First-principles data

With DD-PBE0 on HSE06 geometries, we obtain for Al-site vanadium in 2H-AlN (charge +1, spin 1/2, about Cs symmetry, nucleus: Al with 4 N at 1.87 to 1.93 Å, 3.07 Å from the atom with the most spin, mean of 2 alike) (remark: sensitive to the k-mesh; the isotropic part lacks core polarization) an isotropic component of the aluminum-27 hyperfine interaction of 14.6 MHz and a ²⁷Al anisotropic hyperfine constant b (A∥ = a + 2b) of 1.29 MHz.